Computed values

[r2SCAN+rVV10] otherwise H-passivated Ge(001)-2×1 surface, reaction BH3(g) → BH2* + H* (dissociative adsorption) at the two atoms of one dimer (bare Ge and bare Ge), A = 2.56 nm² per surface cell: d(B–Ge) at the TS (bond formed) = 2.04 Å, d(H–Ge) at the TS (bond formed) = 1.59 Å, TS bond length of the B–H bond that is cleaved = 1.85 Å, lower bound on the size of the imaginary frequency along the reaction coordinate at the TS = 394 1/cm